Calculated properties

| Crystal | Case | Functional | Remark | Result |
|---|---|---|---|---|
| bare W(110) slab | inhibitor layer of pyridine (bound by pyridine → C5H4N* + ½ H2), supercell area of 1.48 nm² | RPBE//r²SCAN+rVV10 | r2SCAN+rVV10 missed its lab check on layers' densities and losses | reaction energy per added molecule (from 0 to 0.7 per nm²) -0.77 eV; reaction energy per added molecule (from 0.7 to 1.3 per nm²) -0.63 eV; reaction energy per added molecule (from 1.3 to 2 per nm²) -0.53 eV; reaction energy per added molecule (from 2 to 2.7 per nm²) -0.51 eV; reaction energy per added molecule (from 2.7 to 3.4 per nm²) 0.36 eV; reaction energy per added molecule (from 3.4 to 4 per nm²) 0.60 eV |
| unmodified HfO2(001) in the monoclinic phase | ordered monolayer of the thiol C12H23F3S (R-SH → RS* + H*, R = 12,12,12-trifluorododecyl, H* on a surface anion) | optB88-vdW on rev-vdW-DF2 geometries | not checked against measurements; a small difference, which magnifies errors; at one density or more, includes a rearrangement of the surface | reaction energy per added molecule (on going from 2.53 to 3.79 per nm², negative if favourable) -2.7 eV |
| a-Ta2O5 with an OH site density of 4.7 sites/nm² | inhibitor layer of pyridine (bound by pyridine → pyridine*), supercell area of 1.27 nm² | HSE06-D3(BJ)//r²SCAN+rVV10 | r2SCAN+rVV10 missed its lab check on layers' densities and losses; one more molecule would fit; one patch of a glass that a learned potential made; the slab has a lower form | reaction energy per added molecule (from 0.8 to 1.6 per nm²) -1.31 eV; reaction energy per added molecule (from 1.6 to 2.4 per nm²) -0.89 eV |
| Cu2O(100) with a bridging OH density of 5.6 nm⁻², as a model of the native oxide on Cu | inhibitor layer of acetylacetone (enol) (bound by Hacac + OH* → C5H7O2* + H2O), supercell area of 1.43 nm² | rev-vdW-DF2//r²SCAN+rVV10 | r2SCAN+rVV10 missed its lab check on layers' densities and losses | reaction energy per added molecule (from 0 to 0.7 per nm²) -0.12 eV; reaction energy per added molecule (from 0.7 to 1.4 per nm²) -0.16 eV; reaction energy per added molecule (from 1.4 to 2.1 per nm²) -0.21 eV; reaction energy per added molecule (from 2.1 to 2.8 per nm²) -0.30 eV; reaction energy per added molecule (from 2.8 to 3.5 per nm²) 1.40 eV |
| adsorbate-free α-Al2O3(0001) | ordered monolayer of the carboxylic acid C19H38O2 (R-COOH → RCOO* + H*, R = octadecyl, H* on a surface anion) | rev-vdW-DF2 | not checked against measurements; a small difference, which magnifies errors; at one density or more, a surface atom has sunk, which raises the work function, and another form may be as low | reaction energy per added molecule (on going from 2.56 to 3.41 per nm², negative if favourable) -4.7 eV |
| bare Cu(111) | inhibitor layer of pyrrole (bound by pyrrole → C4H4N* + ½ H2), 1.48 nm² cell | r²SCAN+rVV10 | this method missed its lab check on layers' densities and losses | reaction energy per added molecule (from 0 to 0.7 per nm²) -0.52 eV; reaction energy per added molecule (from 0.7 to 1.3 per nm²) -0.48 eV; reaction energy per added molecule (from 1.3 to 2 per nm²) -0.46 eV; reaction energy per added molecule (from 2 to 2.7 per nm²) -0.35 eV; reaction energy per added molecule (from 2.7 to 3.4 per nm²) -0.24 eV |
| unmodified molybdenum (110) | ordered monolayer of the amine C10H6F17N (R-NH2 → RNH2*, R = 1H,1H,2H,2H-perfluorodecyl) | r²SCAN+rVV10 on rev-vdW-DF2 geometries | not checked against measurements; a small difference, which magnifies errors | reaction energy per added molecule (on going from 2.38 to 2.86 per nm², negative if favourable) -2.1 eV; reaction energy per added molecule (on going from 2.86 to 3.58 per nm², negative if favourable) -1.5 eV |
| unmodified WO3(001) in the monoclinic phase | ordered monolayer of the thiol C12H26S (R-SH → RS* + H*, R = dodecyl, H* on a surface anion) | r²SCAN+rVV10 on rev-vdW-DF2 geometries | not checked against measurements; a small difference, which magnifies errors; at one density or more, protons moved, so the layer isn't quite the equation's product | reaction energy per added molecule (on going from 1.84 to 3.69 per nm², negative if favourable) -2.0 eV |